Calculated properties

self-diffusion of Ru along the hcp-Ru (20-21)/[1-210] symmetric tilt GB; PBEsol (remark: the same calculation in r2SCAN missed its lab check; may depend on the cell's width); Em^SIA along [10-1-4] for Ru 2.21 eV